Computed values

Ge: germanium with 1 B and 1 N added, and 3 Ge removed, in charge state −1, structure 2a10d7
functional: PBEsol
energy from the start: -0.39 eV

Si: silicon with 2 C and 1 H added, and 2 Si removed, in charge state +1, structure e3cf6d
functional: r2SCAN
energy from the start: -0.09 eV

HfO2: monoclinic HfO2 with 1 Si added, and 1 Hf and 2 O removed, in charge state +2, structure 4020b7
functional: PBEsol
energy from the start: -0.45 eV

Al2O3: α-Al2O3 with 1 C, 1 Mg and 2 H added, and 2 Al removed, in charge state +2, structure f421e7
functional: PBEsol
energy from the start: -0.36 eV

Cu: the Cu(111) surface with 2 C and 3 O added, structure fbe5c5
functional: PBEsol
energy from the start: 0.41 eV

ZrO2: monoclinic ZrO2 with 2 H added, structure af5433
functional: PBEsol
energy from the start: -1.51 eV

InP: InP with 1 P, 1 Si, 1 Zn and 1 H added, and 2 In removed, structure b5159a
functional: PBEsol
energy from the start: -2.99 eV

SiC: 4H-SiC with 3 C added and 1 Si removed, structure 03d1a6
functional: PBEsol
energy from the start: -2.81 eV

WS2: monolayer WS2 with 1 O and 2 H added, and 2 W removed, structure 2048aa
functional: r2SCAN
energy from the start: -0.14 eV

In2O3: In2O3 with 1 Al, 1 N and 2 H added, and 1 In removed, in charge state −1, structure a162a1
functional: PBEsol
energy from the start: -3.30 eV

1L-MoS2 (+2 C, +2 H, −2 S), config. 298352
functional: r2SCAN
energy from the start: 0.04 eV

SiO2: α-quartz with 2 N, 1 P and 1 H added, and 1 O and 1 Si removed, in charge state +1, structure 550243
functional: PBEsol
energy from the start: -0.78 eV

Ru: the Ru(0001) surface with 1 O, 2 Ru and 1 H added, structure 508aac
functional: PBEsol
energy from the start: -0.61 eV

BN: monolayer hexagonal BN with 1 C and 1 O added, and 3 B removed, structure 5bc916
functional: PBEsol
energy from the start: -1.15 eV

TiN: the TiN(001) surface with 1 C, 1 O and 2 H added, and 1 Ti removed, structure 7525f0
functional: PBEsol
energy from the start: -0.71 eV